DFT results

| formula | case | method | average effective coordination number of Mn | average length of bonds to Mn [angstrom] | average effective coordination number of Hf | average length of bonds to Hf [angstrom] | average effective coordination number of Zr | average length of bonds to Zr [angstrom] |
|---|---|---|---|---|---|---|---|---|
| tetragonal (P42/nmc) Hf0.5Zr0.5O2 with Mn on 3.12% of the cation sites and compensating vacancies on 1.56% of the O sites | stress-free, one quasi-random Zr16Hf15MnO63 cell | r2SCAN+rVV10 | 5.2 | 2.153 | 6.6 | 2.135 | 6.7 | 2.155 |